| Formula | Space group | System | Method | Result |
|---|---|---|---|---|
| barium copper oxide Ba2CuO3 | Immm | (100) surface, 7.5 Å thick layer | PBEsol | N(E) within ~0.2 eV of EF 0.216 states/eV per atom |
| indium gallium aluminum arsenide InGa2Al5As8 | Cm | substitutional boron on the aluminum site (BAl) (site 1 of 5), site fraction 1/10 | GW (G0W0 from r2SCAN) | calculated maximum gap around the Fermi energy 1.395 eV; calculated highest occupied to lowest unoccupied eigenvalue gap 1.395 eV |
| silver indium fluoride Ag5InF8 | I-4 | neutral missing silver atom (VAg) (11-fold site), 28 atoms per supercell | LDA | total spin magnetic moment of the cell 1 μ_B; highest spin moment of any atom 0.394 μ_B |
| monocalcium aluminate | P21/m | (010) surface, 5.7 Å thick layer | HSEsol | calculated Eg^dir 5.235 eV |